Simulation summary

[r2SCAN] SnSi₃ (tin silicide) (P3m1, trigonal), (0001) in-plane biaxial strain of +0.75%: strain component in the direction normal to (0001) = -0.225 %
[r2SCAN] CdZn₄Te₅ (cadmium zinc telluride) (P3m1, trigonal), (0001) in-plane biaxial strain of +1%: strain component in the direction normal to (0001) = -0.539 %
[r2SCAN] GaAl3N4 (R3m), -2% biaxial strain in the (0001) plane: strain component in the direction normal to (0001) = 0.747 %
[r2SCAN] In₅AlAs₂Sb₄ (P3m1, trigonal), (0001) in-plane biaxial strain of +1%: strain component in the direction normal to (0001) = -0.564 %
[r2SCAN] InGaNAs (R3m), -2% biaxial strain in the (0001) plane: strain component in the direction normal to (0001) = 1.082 %
[HSE06] SrBiAsO6 (P312), +1.2% biaxial strain in the (0001) plane: strain component in the direction normal to (0001) = -1.027 %
[HSE06] ZnO (zinc oxide) (P3m1, trigonal), (0001) in-plane biaxial strain of -2.4%: strain component in the direction normal to (0001) = 2.019 %
[r2SCAN] Mg₂Pd₃Sb (magnesium palladium antimonide) (P-3m1, trigonal), (0001) in-plane biaxial strain of -1.2%: strain component in the direction normal to (0001) = 0.910 %
[r²SCAN+rVV10] h-BN, (0001) in-plane biaxial strain of -1.2%: strain component in the direction normal to (0001) = 0.041 %
[HSE06] Al3B2P3As2 (R3m), +1.5% biaxial strain in the (0001) plane: strain component in the direction normal to (0001) = -0.614 %
[r2SCAN] Al₅P₃As₂ (R3m, rhombohedral), (0001) in-plane biaxial strain of -2.4%: strain component in the direction normal to (0001) = 1.237 %
[r²SCAN+D3(BJ)] 2H-NbS2 (P63/mmc), -2.4% biaxial strain in the (0001) plane: strain component in the direction normal to (0001) = 0.751 %
[r2SCAN] Ca₂LaTaO₆ (calcium lanthanum tantalum oxide) (R-3, rhombohedral), (0001) in-plane biaxial strain of -0.8%: strain component in the direction normal to (0001) = 0.627 %
[r2SCAN] In₄GaPAs₄ (R3m, rhombohedral), (0001) in-plane biaxial strain of +1.5%: strain component in the direction normal to (0001) = -0.814 %
[r2SCAN] Hg4Zn2S3Se3 (P3m1), -1.5% biaxial strain in the (0001) plane: strain component in the direction normal to (0001) = 1.185 %
[r2SCAN] Ti₂Se (titanium selenide) (P6₃/mmc, hexagonal), (0001) in-plane biaxial strain of -2.4%: strain component in the direction normal to (0001) = 1.455 %
[r2SCAN] Mg₃ZnO₄ (magnesium zinc oxide) (P3m1, trigonal), (0001) in-plane biaxial strain of +0.75%: strain component in the direction normal to (0001) = -0.610 %
[PBEsol] AlB2-type ScB₂, (0001) in-plane biaxial strain of -0.8%: strain component in the direction normal to (0001) = 0.303 %
[HSE06+D3] TiZr3SSe7 (P3m1), +0.5% biaxial strain in the (0001) plane: strain component in the direction normal to (0001) = -0.152 %
[r2SCAN] CdSn₂Se₂Te (P3m1, trigonal), (0001) in-plane biaxial strain of +3%: strain component in the direction normal to (0001) = -3.621 %
[r2SCAN] Zn₃Al₂S₅Se (R3, rhombohedral), (0001) in-plane biaxial strain of -0.5%: strain component in the direction normal to (0001) = 0.247 %
[PBEsol] SnSiGe₂ (R3m, rhombohedral), (0001) in-plane biaxial strain of +1.5%: strain component in the direction normal to (0001) = -0.657 %
[r2SCAN] TiAs (titanium arsenide) (P-6m2, hexagonal), (0001) in-plane biaxial strain of -3%: strain component in the direction normal to (0001) = 1.890 %
[r2SCAN] PdAu₂Zn₂ intermetallic (R-3m, rhombohedral), (0001) in-plane biaxial strain of -1.5%: strain component in the direction normal to (0001) = 2.035 %